Rh2 Sr1 Zn1 [R3̄m], (101̄0) facet, 7.6 Å film by hybrid DFT (HSE06) => density of states N(E) averaged over approximately E_F ± 0.2 eV 0.508 states/eV per atom
Sr2AgAl [P21/m], (010) surface, 4.7 Å film by vdW-DF3-opt2 => density of states N(E) averaged over approximately E_F ± 0.2 eV 0.888 states/eV per atom
Co2 Cs1 P2 [I4/mmm], (100) facet, 5.5 Å film by hybrid DFT (HSE06) (remark: doubtful) => density of states N(E) averaged over approximately E_F ± 0.2 eV 0.681 states/eV per atom
Mo1 O2, thin (111)-oriented layer, about 8 Å thick, with Se for the outermost O by PBEsol+SOC => density of states N(E) averaged over approximately E_F ± 0.2 eV 0.549 states/eV per atom, highest spin moment of any atom 1.606 μ_B, magnitude of the largest atomic orbital magnetic moment 0.057 μ_B
B2 C1 Ni1 Rh1 Y1 [I4̄m2], (100) facet, 7.2 Å film by TM => density of states N(E) averaged over approximately E_F ± 0.2 eV 0.337 states/eV per atom
La1 Sb1, thin (110)-oriented layer, about 15 Å thick by hybrid DFT (HSE06) (remark: doubtful) => density of states N(E) averaged over approximately E_F ± 0.2 eV 0.328 states/eV per atom
Pt2 Si3 Y3 [Cmcm], (010) facet, 10.3 Å film by DFT (r2SCAN) => density of states N(E) averaged over approximately E_F ± 0.2 eV 0.362 states/eV per atom
Au1 Cu5 [Cmmm], (100) facet, 7.3 Å film by rMS-RPBEl (remark: doubtful: the k-mesh, or the interpolation on it, may be too coarse) => density of states N(E) averaged over approximately E_F ± 0.2 eV 0.435 states/eV per atom
Ge2 Hf3 Si1 Ti3 [P6̄2m] by optB88-vdW => density of states N(E) averaged over approximately E_F ± 0.2 eV 0.547 states/eV per atom
ThCr2Si2-type SrRh₂As₂ by hybrid DFT (HSE06) => density of states N(E) averaged over approximately E_F ± 0.2 eV 0.405 states/eV per atom
Ru5 Si4 Ti1 [P4/mmm] by DFT (LDA) => density of states N(E) averaged over approximately E_F ± 0.2 eV 0.245 states/eV per atom
Mn2FeB2 [P4/mbm], (101) surface, 9.0 Å film by DFT (r2SCAN) => density of states N(E) averaged over approximately E_F ± 0.2 eV 0.524 states/eV per atom, spin polarisation in the vicinity of the Fermi level 10.12 %, highest spin moment of any atom 3.579 μ_B
Ag1 Ga2 Pt2 [P4/mbm] by optB88-vdW => density of states N(E) averaged over approximately E_F ± 0.2 eV 0.224 states/eV per atom
Ge1 Mn4 S8 [F4̄3m], (001) facet, 13.9 Å film by DFT (r2SCAN) => density of states N(E) averaged over approximately E_F ± 0.2 eV 0.405 states/eV per atom, spin polarisation in the vicinity of the Fermi level 81.01 %, highest spin moment of any atom 3.893 μ_B
In1 Pt1 Zr1 [F4̄3m], (110) facet, 11.2 Å film by SG4 => density of states N(E) averaged over approximately E_F ± 0.2 eV 1.155 states/eV per atom
Ir1 Ni1 [R3̄m], (101̄0) facet, 3.8 Å film by DFT-PBEsol => density of states N(E) averaged over approximately E_F ± 0.2 eV 1.998 states/eV per atom, spin polarisation in the vicinity of the Fermi level -27.62 %, highest spin moment of any atom 0.562 μ_B